Task: estimate the transition-state theory on HSE06-D3(BJ)//r²SCAN+rVV10 with a CCSD(T) cluster correction result for the reaction Br* + H* → HBr(g) (recombinative desorption) at the two atoms of the upper terrace's last dimer (Ge-Br and Ge-H) on otherwise H-covered Si(001)-2×1 with rebonded SB steps (4.73 nm² cell) (remark: r2SCAN+rVV10 missed its lab check on barriers; a lower path may exist; the products lie above the transition state; the saddle may be that of another motion).
Answer: log₁₀ of the first-order rate constant for barrier crossing at 400 °C, in s⁻¹ -0.8, log₁₀ of the first-order rate constant for barrier crossing at 600 °C, in s⁻¹ 2.7, log₁₀ of the first-order rate constant for barrier crossing at 800 °C, in s⁻¹ 4.9 and log₁₀ of the first-order rate constant for barrier crossing at 1000 °C, in s⁻¹ 6.4

Task: estimate the transition-state theory on r²SCAN+rVV10 result for the etch step (*Si)2(*SiH)SiH + HF(g) + H2O(g) → (*Si)2SiHF + *SiH2 + H2O(g) (HF breaking the Si-Si dimer bond, with H2O as the proton's relay) on Si(100)-(2×1), with one H on each dimer atom (1.18 nm² cell) (remark: this method missed its lab check on barriers).
Answer: log10 of the rate constant (s⁻¹) from the adsorbed state at 25 °C -9.6, log10 of the rate constant (s⁻¹) from the adsorbed state at 250 °C -0.9 and log10 of the rate constant (s⁻¹) from the adsorbed state at 600 °C 3.6

Task: estimate the transition-state theory on ωB97M-V//r²SCAN+rVV10 result for the reaction O-HfCl2(OH)* + H2O → O-HfCl(OH)2* + HCl (co-reactant's ligand exchange; following O-H* + HfCl4 → O-HfCl3* + HCl and then O-HfCl3* + H2O → O-HfCl2(OH)* + HCl; the grafted Hf is bonded to one O and one OH of the surface) on α-cristobalite SiO2(101) with 4.9 single silanols per nm² (1.63 nm² cell) (remark: r2SCAN+rVV10 missed its lab check on barriers; the products lie above the transition state).
Answer: log10 of the rate constant in s⁻¹ from the adsorbed state at 300 °C 6.1 and log10 of the rate constant in s⁻¹ from the adsorbed state at 400 °C 7.3